First-principles data

crystal; symmetry; case; theory; remark; highest zone-center phonon [cm⁻¹]
HfAg3LiSe4; #215; -; LDA+U; without LO-TO splitting; 235
Ta2Li; P21/m; at 5 GPa; HSE06 hybrid DFT; without LO-TO splitting; 440
BaN2; #15; -; HSE06 hybrid DFT; without LO-TO splitting; 1686
Sn6STe5; P-3m1; -; GGA-PBEsol; without LO-TO splitting; 184
TiWSe2Te2; P-6m2; -; rVV10; without LO-TO splitting; 269
InHf2N; #194; -; GGA-PBEsol; without LO-TO splitting; 543
PbSi7C2Ge6; #44; uniaxially strained by +0.8% along [001]; MACE-MPA-0 (machine-learned potential); without LO-TO splitting; 480
Pd8Pt2NbTa; #12; +4.5% axial strain along [100] at fixed cross-section; r2SCAN meta-GGA; without LO-TO splitting; 191